Calculated properties

Formula & Space group & Case & Functional & Result & experiment \\
\hline
Sc-Fe-Rh compound ScFeRh & Imma, No. 74 & +3% biaxial strain in the (001) plane, other dimensions held & DFT-PBE & near-Fermi-level density of states (DOS, window half-width ≈ 0.2 eV) 0.830 states/eV per atom; spin polarisation in the vicinity of the Fermi level -5.77 %; maximum site-projected spin moment 2.431 Bohr magnetons; average of the two in-plane principal stresses (tension taken as positive) 7.701 GPa & - \\
ScTi$_3$C$_4$ (scandium titanium carbide) & Cmmm, No. 65 & on the lattice of ScTi3N4 & DFT-PBE & near-Fermi-level density of states (DOS, window half-width ≈ 0.2 eV) 0.247 states/eV per atom & - \\
VWO5 & I4mm & - & DFT-PBE & near-Fermi-level density of states (DOS, window half-width ≈ 0.2 eV) 0.319 states/eV per atom & - \\
manganese aluminum & Pm-3m, No. 221 & - & MS2 & near-Fermi-level density of states (DOS, window half-width ≈ 0.2 eV) 0.762 states/eV per atom; Fermi velocity averaged over the Fermi surface 3.351 10⁵ m/s; spin polarisation in the vicinity of the Fermi level -86.91 %; maximum site-projected spin moment 1.876 Bohr magnetons & MnAl (τ, P4/mmm): ordered moment 1.94 μB (for Mn) \\
SnSi2CGe2 & Imm2 & - & DFT-PBE & near-Fermi-level density of states (DOS, window half-width ≈ 0.2 eV) 0.018 states/eV per atom & - \\
Sc3V3Tl2C2 & P-4m2 & -1% biaxial strain in the (110) plane & DFT-PBE & near-Fermi-level density of states (DOS, window half-width ≈ 0.2 eV) 0.557 states/eV per atom; spin polarisation in the vicinity of the Fermi level -13.08 %; maximum site-projected spin moment 1.048 Bohr magnetons; E$_{strain}$ 2.716 meV atom⁻¹; average of the two in-plane principal stresses (tension taken as positive) -2.567 GPa & - \\
B2 TaRu & Pm-3m, No. 221 & - & DFT-r2SCAN & near-Fermi-level density of states (DOS, window half-width ≈ 0.2 eV) 1.482 states/eV per atom & - \\
α-zirconium & P6$_3$/mmc, No. 194 & - & optB88-vdW & near-Fermi-level density of states (DOS, window half-width ≈ 0.2 eV) 1.068 states/eV per atom; Fermi velocity averaged over the Fermi surface 3.316 10⁵ m/s & - \\
Ru-Co-Al compound RuCoAl & Cmcm, No. 63 & +3% biaxial strain in the (001) plane, other dimensions held & DFT-PBEsol & near-Fermi-level density of states (DOS, window half-width ≈ 0.2 eV) 0.930 states/eV per atom; spin polarisation in the vicinity of the Fermi level -24.07 %; maximum site-projected spin moment 1.637 Bohr magnetons; average of the two in-plane principal stresses (tension taken as positive) 12.18 GPa & - \\
SnRuSr$_2$O$_6$ & I4/m & - & DFT-PBE & near-Fermi-level density of states (DOS, window half-width ≈ 0.2 eV) 0.483 states/eV per atom; spin polarisation in the vicinity of the Fermi level -99.82 %; maximum site-projected spin moment 1.346 Bohr magnetons & - \\
MoReSe$_3$Te & P3m1, No. 156 & at 1.5 GPa & rev-vdW-DF2 & near-Fermi-level density of states (DOS, window half-width ≈ 0.2 eV) 0.586 states/eV per atom; spin polarisation in the vicinity of the Fermi level 8.12 %; maximum site-projected spin moment 0.324 Bohr magnetons & - \\
IrAsI & - & sheet, +3% biaxial strain in its plane & DFT-PBE & near-Fermi-level density of states (DOS, window half-width ≈ 0.2 eV) 0.796 states/eV per atom & - \\
ordered W$_{0.5}$Mo$_{0.5}$N & P3m1, No. 156 & - & rev-vdW-DF2 & near-Fermi-level density of states (DOS, window half-width ≈ 0.2 eV) 0.349 states/eV per atom & - \\
CoNiGeSi & Pmn2$_1$, No. 31 & on the lattice of PdNiGeSi & revTPSS & near-Fermi-level density of states (DOS, window half-width ≈ 0.2 eV) 0.403 states/eV per atom & - \\
PbSi$_4$C$_3$Ge$_2$ & R3m, No. 160 & - & DFT-r2SCAN & near-Fermi-level density of states (DOS, window half-width ≈ 0.2 eV) 0.212 states/eV per atom & - \\
Ti2Ge & R-3m & - & DFT-PBE & near-Fermi-level density of states (DOS, window half-width ≈ 0.2 eV) 0.605 states/eV per atom; Fermi velocity averaged over the Fermi surface 1.920 10⁵ m/s & - \\